First-principles data

ωB97M-V//ωB97X-D3(BJ) predicts that gaseous B2Cl4 (name: diboron tetrachloride) has a B 2p share of the extra electron's orbital in the relaxed anion of 52 %, a Cl 3p share of the extra electron's orbital in the relaxed anion of 28 %, a share of the extra electron's orbital in the relaxed anion that lies outside the free atoms' occupied shells of 21 % and a root-mean-square radius of the extra electron's orbital in the relaxed anion of 1.9 Å.